First-principles data

yttrium iron germanide (YFe2Ge2) (I4/mmm, tetragonal)
functional: MS-PBEl
average DOS within approximately ±0.4 eV of the Fermi level: 0.532 states/eV per atom
spin polarization near EF: -31.34 %
maximum spin magnetic moment on a single atom: 0.917 μ_B

TlGeI3 (Pnma, orthorhombic), (010) facet, d_slab = 4.3 Å
functional: r²SCAN
VBM depth below vacuum: 6.2 eV

Cu2SiSe4 (I-42m), neutral Cu-on-Si antisite, 35-atom cell
functional: r²SCAN
mean radial shift ⟨Δr⟩ of the defect's first neighbours (negative if inward): 0.030 Å
displacement d_max of the most displaced host atom: 0.080 Å

ordered KI0.25Cl0.75 (Pm-3m, cubic)
functional: r²SCAN
isotropic aggregate VS: 1.961 km s⁻¹
elastic Debye temperature θD: 198.2 K

Hf4Mn intermetallic (I4/m, tetragonal), neutral C_{i}, 25-atom simulation cell
functional: r²SCAN
displacement d_max of the most displaced host atom: 0.237 Å

La2AsSe (P4/mmm), (110) surface, 15.2 Å film
functional: r²SCAN+SOC
remark: doubtful
average DOS within approximately ±0.2 eV of the Fermi level: 0.417 states/eV per atom

ZnN6 (P1), neutral Zn vacancy, 28-atom cell, Zn-rich
functional: r²SCAN+D3(BJ)-ATM
remark: doubtful: it includes the strain energy of another functional's geometry
energy of formation: 5.0 eV

Y8Ge3TeSe4 (R-3m, rhombohedral), S_{Se} (site 1 of 2), substituted fraction x = 1/8
functional: r²SCAN
a-axis lattice constant: 8.315 Å
lattice parameter c: 20.26 Å
avg. dopant–NN distance (6 neighbors): 2.815 Å
per-atom volume change ΔV/V0: -0.768 %